First-principles data

compound & symmetry & method & remark & result \\
\hline
hexagonal Ni$_{3}$Sn & - & r²SCAN & not checked against measurements & electron-phonon coupling strength λ 0.161; transport e-ph coupling strength in the a direction, λ$_{tr}$,a 0.169; λ$_{tr}$,c 0.169; Allen-Dynes logarithmic average phonon frequency 17.9 meV \\
δ-Ni$_{2}$Al$_{3}$ & - & r²SCAN & not checked against measurements & electron-phonon coupling strength λ 0.135; transport e-ph coupling strength in the a direction, λ$_{tr}$,a 0.143; λ$_{tr}$,c 0.127; Allen-Dynes logarithmic average phonon frequency 28.1 meV \\
Y$_{2}$Rh$_{3}$Ge & R$\bar{3}$m, #166 & r²SCAN & not checked against measurements & electron-phonon coupling strength λ 0.461; transport e-ph coupling strength in the a direction, λ$_{tr}$,a 0.438; λ$_{tr}$,c 0.476; Allen-Dynes logarithmic average phonon frequency 13.4 meV \\
CuAuSn & I4/mmm, #139 & r2SCAN + SOC & not checked against measurements & electron-phonon coupling strength λ 0.489; transport e-ph coupling strength in the a direction, λ$_{tr}$,a 0.527; λ$_{tr}$,c 0.469; Allen-Dynes logarithmic average phonon frequency 7.43 meV \\
NbAu$_{2}$ & P6/mmm, #191 & r2SCAN + SOC & not checked against measurements; the phonons aren't converged; the lattice has imaginary phonons at 295 K in one or more functionals & electron-phonon coupling strength λ 0.488; transport e-ph coupling strength in the a direction, λ$_{tr}$,a 0.237; λ$_{tr}$,c 1.73; Allen-Dynes logarithmic average phonon frequency 8.74 meV \\
tetragonal MoSi$_{2}$ & - & r²SCAN & not checked against measurements & electron-phonon coupling strength λ 0.0888; transport e-ph coupling strength in the a direction, λ$_{tr}$,a 0.0868; λ$_{tr}$,c 0.0833; Allen-Dynes logarithmic average phonon frequency 31.4 meV \\
PdBi & P63/mmc & PBEsol & not checked against measurements & electron-phonon coupling strength λ 0.470; transport e-ph coupling strength in the a direction, λ$_{tr}$,a 0.468; λ$_{tr}$,c 0.491; Allen-Dynes logarithmic average phonon frequency 8.08 meV \\
MoP & P$\bar{6}$m2, #187 & PBEsol & not checked against measurements & electron-phonon coupling strength λ 0.268; transport e-ph coupling strength in the a direction, λ$_{tr}$,a 0.305; λ$_{tr}$,c 0.326; Allen-Dynes logarithmic average phonon frequency 28.6 meV \\
L12 Al$_{3}$Sc & - & r²SCAN & not checked against measurements & electron-phonon coupling strength λ 0.202; transport lambda from the Eliashberg transport spectral function, 2∫α²_trF(ω)/ω dω 0.209; Allen-Dynes logarithmic average phonon frequency 29.7 meV \\
LiPdIn$_{2}$ & Fm$\bar{3}$m, #225 & PBEsol & not checked against measurements & electron-phonon coupling strength λ 0.427; transport lambda from the Eliashberg transport spectral function, 2∫α²_trF(ω)/ω dω 0.432; Allen-Dynes logarithmic average phonon frequency 9.59 meV \\
Os$_{2}$Al$_{3}$ & I4/mmm, #139 & r2SCAN + SOC & not checked against measurements & electron-phonon coupling strength λ 0.270; transport e-ph coupling strength in the a direction, λ$_{tr}$,a 0.281; λ$_{tr}$,c 0.285; Allen-Dynes logarithmic average phonon frequency 19.8 meV \\
CaNi2Si2 & I4/mmm & PBEsol & not checked against measurements & electron-phonon coupling strength λ 0.315; transport e-ph coupling strength in the a direction, λ$_{tr}$,a 0.364; λ$_{tr}$,c 0.315; Allen-Dynes logarithmic average phonon frequency 20.3 meV \\
Mg$_{2}$Rh & I4/mmm, #139 & r2SCAN + SOC & not checked against measurements & electron-phonon coupling strength λ 0.166; transport e-ph coupling strength in the a direction, λ$_{tr}$,a 0.163; λ$_{tr}$,c 0.181; Allen-Dynes logarithmic average phonon frequency 16.5 meV \\
211 MAX phase V$_{2}$AlC & - & r²SCAN & not checked against measurements & electron-phonon coupling strength λ 0.372; transport e-ph coupling strength in the a direction, λ$_{tr}$,a 0.385; λ$_{tr}$,c 0.364; Allen-Dynes logarithmic average phonon frequency 32.3 meV \\
AuCu3-type YSn$_{3}$ & - & RPBE & not checked against measurements; the phonons aren't converged & electron-phonon coupling strength λ 1.11; transport lambda from the Eliashberg transport spectral function, 2∫α²_trF(ω)/ω dω 1.14; Allen-Dynes logarithmic average phonon frequency 7.18 meV \\
Cu$_{2}$Al$_{3}$ & P$\bar{3}$m1, #164 & RPBE & not checked against measurements & electron-phonon coupling strength λ 0.289; transport e-ph coupling strength in the a direction, λ$_{tr}$,a 0.300; λ$_{tr}$,c 0.305; Allen-Dynes logarithmic average phonon frequency 17.4 meV \\
Heusler Ni$_{2}$ScAl & - & RPBE & not checked against measurements & electron-phonon coupling strength λ 0.304; transport lambda from the Eliashberg transport spectral function, 2∫α²_trF(ω)/ω dω 0.345; Allen-Dynes logarithmic average phonon frequency 14.4 meV \\